DFT results

r2SCAN+rVV10//rev-vdW-DF2 gives MoO2 on the (110) surface of molybdenum precovered with 10.7 oxygen atoms per nm² (1.12 nm² surface supercell) (remark: the same calculation in rev-vdW-DF2 missed its lab check on clean surfaces; the layer rearranges into a higher form than its reference, and a lower one may exist; the layer has a lower arrangement that the search missed) an adsorption energy (negative if bound) of -4.31 eV. optB88-vdW//rev-vdW-DF2 gives CO2(ads) on Al3Sc(111) with Al/Sc termination (remark: the same calculation in rev-vdW-DF2 missed its lab check) an adsorption energy (negative if bound) of -1.35 eV and a formation energy (against H2O(g), CH4(g) and H2(g)) of 0.53 eV. RPA+rSE@PBEsol//r2SCAN+rVV10 gives AlMe3 adsorbed on amorphous SiO2 with 2.1 OSiMe3 and 2.1 OH per nm² (not dissociated, surface concentration 0.69E14 cm-2) (remark: not checked against measurements; distant slab atoms move, so it may depend on the cell's size; one small patch, and a learned potential made the glass; counts from the monomer, though the vapour can be largely dimers; the surface is metastable, as it has a lower form) an adsorption energy (negative if bound) of -1.08 eV. ωB97M-V//r2SCAN+rVV10 gives AlMe3 adsorbed on chlorinated α-Al2O3(0001), with 5.1 terminal Cl and 5.1 bridging OH per nm² (not dissociated, surface concentration 0.73E14 cm-2) (remark: not checked against measurements; counts from the monomer, though the vapour can be largely dimers; at best metastable, as a reacted form is lower in r2SCAN+rVV10) an adsorption energy (negative if bound) of -0.57 eV.